Simulation summary

WMoC(001) surface (No. 14), d_slab = 6.0 Å by DFT (LDA) (remark: doubtful: it includes the strain energy of another functional's geometry) → surface formation energy 3.78 J m-2
rock-salt sodium chloride(110) surface (No. 225), d_slab = 4.0 Å by DFT (PBE) (remark: doubtful: it includes the strain energy of another functional's geometry) → surface formation energy 0.30 J m-2; vs observed: NaCl (Fm-3m): surface energy 0.3 J/m² (in air, splitting)
TaNb3V2C6(100) surface (No. 12), d_slab = 13.8 Å by DFT (PBEsol) → surface formation energy 3.28 J m-2
rock-salt lutetium nitride(110) surface, d_slab = 10.1 Å by r²SCAN+rVV10 (remark: doubtful: it includes the strain energy of another functional's geometry) → surface formation energy 2.98 J m-2
Ti2CN(110) surface (No. 123), d_slab = 6.4 Å by DFT (PBEsol) (remark: doubtful: it includes the strain energy of another functional's geometry) → surface formation energy 1.68 J m-2
galena (PbS) (Fm-3m), (001) surface, 11.9 Å film by revTPSS (remark: doubtful: it includes the strain energy of another functional's geometry) → surface formation energy 0.19 J m-2
α-Ga2O3 (R-3c), (0001) surface, 6.7 Å film by DFT (PBEsol) → surface formation energy 1.02 J m-2
MnP-type palladium monosilicide(001) surface (No. 62), d_slab = 9.2 Å by DFT (PBEsol) → surface formation energy 1.80 J m-2